According to HISS, tetragonal SrZn2GeSi (space group I4mm, No. 107) has a theoretical energy gap of 0.00 eV. At the PET-OMat-S (machine-learned potential) level, Mg2Zn4Se5Te (space group P3m1) shows an average volume per atom of 25.8 Å3/atom. According to HSE06, tetragonal BaLaCu2Ge2 (space group P4mm, No. 99) has a theoretical energy gap of 0.00 eV. According to PBEsol, Cd5Hg2S6Se (space group Imm2) (-2% uniaxial strain along [100]) has a lowest ω_opt(Γ) (< 0 if imaginary) of 19.38 1/cm. At the evGW0@PBEsol level, trigonal CdTiSO6 (space group P312, No. 149) shows a theoretical minimum direct energy gap of 4.566 eV. At the HSE06 level, orthorhombic Al3PAsSb (space group C222, No. 21) (-3% uniaxial strain along [010]) shows a theoretical energy gap of 1.59 eV. At the HSE06 level, Cd4MgS3Te2 (space group R3m) shows a theoretical energy gap of 0.86 eV. According to r2SCAN, orthorhombic W2IrNi (space group Pmm2, No. 25) has a maximum first-shell W–neighbour separation r_max of 2.814 angstrom. According to rVV10, monoclinic MoPt2S6 (space group C2/m, No. 12) has a lowest ω_opt(Γ) (< 0 if imaginary) of 34.14 1/cm. According to r2SCAN, ZnCd3Sb8 (space group P1) has a theoretical energy gap of 0.80 eV. At the r2SCAN level, trigonal AuAgCl6 (space group P312, No. 149) (+2.25% shear strain between [0001] and [1-100]) shows a lowest ω_opt(Γ) (< 0 if imaginary) of 46.91 1/cm. At the PBEsol level, orthorhombic V2MoO8 (space group Cmm2, No. 35) (remark: doubtful) shows a mean electronic dielectric constant ε∞ of 6.430 and a directionally averaged long-wavelength refractive index of 2.536. At the TM level, 2H-BaNiO3 (+1.5% biaxial strain in the (10-10) plane, other dimensions held) shows a theoretical energy gap of 1.44 eV. At the PET-OMat-S (machine-learned potential) level, Nb2RuMo2 (space group I4/mmm) shows a formation energy of -0.14 eV atom⁻¹. At the SevenNet-l3i5 (machine-learned potential) level, tetragonal LaTiPt2Zn (space group I-4m2, No. 119) shows a formation energy of -0.94 eV atom⁻¹. At the r2SCAN level, VP (space group P-6m2) shows a bulk elastic modulus of 180 GPa. According to PBEsol, orthorhombic IrRh2Al3 (space group Cmmm, No. 65) has a DOS within ~0.2 eV of EF of 0.324 states/eV per atom, a GH of 111.7 GPa, an aggregate Young's modulus Y (VRH) of 287.4 GPa, a free-carrier plasma energy averaged over all directions of 4.590 eV, a direction-averaged resistivity scaling figure of merit (ρ0λ) of 18.92 10⁻¹⁶ Ω m² and a Poisson's ratio (Voigt–Reuss–Hill average) of 0.286. At the LDA level, monoclinic Ca2Zn4S2TeSe3 (space group C2, No. 5) shows a harmonic average of the effective mass of holes over crystal directions of 0.981 mₑ. According to SOGGA, La2PtSe (space group R-3m) has a theoretical energy gap of 0.00 eV. At the PBEsol level, cubic Ti7In (space group Fm-3m, No. 225) (remark: without LO-TO splitting) shows a highest optical phonon frequency at Γ of 234 1/cm. According to PBEsol, orthorhombic Mg3Pd3Zn2 (space group Immm, No. 71) has a theoretical energy gap of 0.00 eV. According to r2SCAN, trigonal MgPb3Sn2S6 (space group P3m1, No. 156) has a formation energy of -0.73 eV atom⁻¹. At the HSE06 level, B5N2P2As (space group Cm) shows an electron effective mass m* of 0.33 mₑ. According to HSE06, monoclinic Cu3ScAl2O6 (space group C2/m, No. 12) has a theoretical energy gap of 3.56 eV. According to r2SCAN, trigonal Nb3Ge2Sn (space group P3m1, No. 156) has a formation energy of 0.44 eV atom⁻¹. At the HISS level, ScZr2MgN (space group P4/mmm) (+2.4% biaxial strain in the (001) plane) shows a theoretical energy gap of 0.00 eV. At the HSE06 level, MgHgTe2 (space group P-4m2) shows a theoretical energy gap of 1.36 eV. According to r2SCAN, orthorhombic Ba2GeSe4 (space group Ama2, No. 40) (-1.6% biaxial strain in the (001) plane) has a total (electronic + ionic) dielectric constant of 10.9. At the HSE06 level, tetragonal LaSc2Ga2 (space group I4/mmm, No. 139) shows a single-crystal elastic constant C33 of 143.9 GPa, a single-crystal elastic constant C44 of 50.02 GPa, a Poisson's ratio (Voigt–Reuss–Hill average) of 0.247, a polycrystalline longitudinal sound velocity of 4.887 km s⁻¹, a vt (polycrystal) of 2.833 km s⁻¹ and a θD from elastic constants of 323.0 K. According to PBEsol, TiNiGe (space group Pnma) (-1.5% biaxial strain in the (001) plane) has a lowest ω_opt(Γ) (< 0 if imaginary) of 114.1 1/cm. At the SevenNet-l3i5 (machine-learned potential) level, rhombohedral NaMnCl3 (space group R-3, No. 148) (+1.5% biaxial strain in the (11-20) plane) (remark: without LO-TO splitting) shows a highest optical phonon frequency at Γ of 233 1/cm. According to r2SCAN, L12 AuNi3 (remark: without LO-TO splitting) has a highest optical phonon frequency at Γ of 238 1/cm.